Simulation summary

compound, symmetry, system, method, result, experiment
AsCdNa, P-62m, -, DFT (r2SCAN), density 5.25 g/cm³; energy above competing phases 51 meV/atom; cohesive energy 2.13 eV/atom; states at Fermi level 0.02 per eV per atom, -
Pd₂Se₃, R-3, no spin, r2SCAN+rVV10, density 7.34 g/cm³; cohesive energy 3.70 eV/atom; states at Fermi level 0.538 per eV per atom, -
BCoO₅Ru, P2₁, -, r2SCAN+U, density 5.44 g/cm³; energy above competing phases 53 meV/atom; states at Fermi level 0.25 per eV per atom, -
KCN, Pmmn, -, DFT (r2SCAN), density 1.60 g/cm³; energy above competing phases 121 meV/atom; cohesive energy 4.79 eV/atom, KCN (Fm-3m): density 1520 kg/m³ (289 K)
Ag₂CuTe₄V, P-42m, -, r2SCAN+rVV10, density 6.00 g/cm³; energy above competing phases 63 meV/atom; cohesive energy 3.37 eV/atom, -
Cr₂IrSe₅, Pm, -, r2SCAN+rVV10, density 7.19 g/cm³; energy above competing phases 78 meV/atom; cohesive energy 4.17 eV/atom; states at Fermi level 0.23 per eV per atom, -
Cu₂La₂Pd₃, Cmcm, -, DFT (r2SCAN), density 8.48 g/cm³; energy above competing phases 58 meV/atom; cohesive energy 4.57 eV/atom; states at Fermi level 0.41 per eV per atom, -
Cu₄SnTe₄, P2/m, -, r2SCAN+rVV10, density 6.64 g/cm³; energy above competing phases 56 meV/atom; cohesive energy 3.41 eV/atom; states at Fermi level 0.33 per eV per atom, -
Cu₂O₃Zr, P1, -, DFT (r2SCAN), density 5.53 g/cm³; energy above competing phases 60 meV/atom; cohesive energy 5.73 eV/atom, -
Ca₂CoFe₂N₃, Immm, -, DFT (r2SCAN), density 4.69 g/cm³; energy above competing phases 206 meV/atom; cohesive energy 4.53 eV/atom; states at Fermi level 0.07 per eV per atom, -
C₃₃Os₁₄Ta₃₈, P-3, -, DFT (PBEsol), density 16.31 g/cm³; energy above competing phases 49 meV/atom; states at Fermi level 0.34 per eV per atom, -
C₁₈Os₈Ta₂₁, P-1, no spin, DFT (r2SCAN), density 16.06 g/cm³; cohesive energy 8.38 eV/atom; states at Fermi level 0.402 per eV per atom, -
hexagonal tungsten monocarbide, P-6m2, -, DFT (r2SCAN), density 15.61 g/cm³; cohesive energy 7.97 eV/atom; states at Fermi level 0.136 per eV per atom, "density 15.63 g/cm³ (given as specific gravity), cohesive energy 8.31 eV per atom (hexagonal, atomization energy from thermochemical data at 298 K)"
AlCl₄O₂W, Cmcm, -, r2SCAN+U+rVV10, density 3.15 g/cm³; energy above competing phases 157 meV/atom, -
CoNaNiO₆V, C2, -, r2SCAN+U, density 3.96 g/cm³; energy above competing phases 103 meV/atom, -
VZn₃, Pm-3m, no spin, DFT (r2SCAN), density 7.59 g/cm³; cohesive energy 2.35 eV/atom; states at Fermi level 0.45 per eV per atom, -
Y2MoO5, I4/m, -, DFT (r2SCAN), density 5.57 g/cm³; energy above competing phases 140 meV/atom; cohesive energy 6.64 eV/atom, -
Nb3Cr2In, P-1, -, DFT (r2SCAN), density 8.12 g/cm³; energy above competing phases 115 meV/atom; cohesive energy 4.72 eV/atom; states at Fermi level 0.73 per eV per atom, -
Co2Pd4P, P4/mmm, -, DFT (r2SCAN), density 9.63 g/cm³; energy above competing phases 99 meV/atom; cohesive energy 4.38 eV/atom; states at Fermi level 0.39 per eV per atom, -
Fe₃O₆Ti, Pna2₁, -, r2SCAN+U, density 4.68 g/cm³, -
B₂InO₆Y, R-3, -, DFT (r2SCAN), density 4.77 g/cm³; energy above competing phases 15 meV/atom; cohesive energy 6.41 eV/atom, -
MgAl2GeO6, R-3, -, DFT (r2SCAN), density 4.57 g/cm³; energy above competing phases 56 meV/atom; cohesive energy 5.76 eV/atom, -
BaLa₂MnO₆, Cmcm, -, r2SCAN+U, density 6.13 g/cm³, -
LiMn₂MoO₄, I4/mmm, -, r2SCAN+U, density 5.44 g/cm³, -